DFT results

We ran DFT-r2SCAN on SrPbW₂O₈ (I4̄, tetragonal) and found that its harmonic mean of the directional hole effective masses is 2.227 mₑ.
When NaCu2VTe4 (P-42m) is calculated with DFT (LDA), the average electron effective mass is 1.91 mₑ.
When GaAl₃N₂P₂ (P3m1, trigonal) ((112̄0)-plane biaxial strain: -0.75%) is calculated with DFT-r2SCAN, the strain energy is 1.337 meV/atom and the average in-plane stress (tensile positive) is -1.859 GPa.
When MoPdTe₄ (Cm, monoclinic) is calculated with rev-vdW-DF2, the DOS near E_F (about ±0.2 eV) is 0.527 states/eV per atom.
When Fe₃AlGe₂ (P6/mmm, hexagonal) (FM state) is calculated with DFT-r2SCAN, the magnetic moment per atom is 0.99 μ_B/atom.
When TlInCl6 (C2) (-3.6% biaxial strain in the (001) plane, other dimensions held) is calculated with M05, the computed direct band gap is 5.086 eV.
When Cu₃HgZn (C2/c, monoclinic) is calculated with BEEF-vdW (remark: doubtful: it includes the strain energy of another functional's geometry), the E_form is 0.16 eV per atom.
We ran DFT-r2SCAN on UAu₂Sn (R3̄m, rhombohedral) and found that its magnetic moment per atom is 0.00 μ_B/atom.